Simulation summary

compound & space group & theory & formation energy per atom [eV per atom] \\
\hline
tetragonal ordered Hf$_{0.5}$Ti$_{0.5}$N & I4$_1$/amd & PBEsol & -1.87 \\